Calculated properties

| crystal | space group | method | minimum nearest-neighbour distance for Bi [angstrom] |
|---|---|---|---|
| monoclinic AgBiO2 | No. 12 | PBEsol | 2.174 |
| monoclinic Bi2SeTe2 | No. 8 | r²SCAN+D3(BJ) | 2.756 |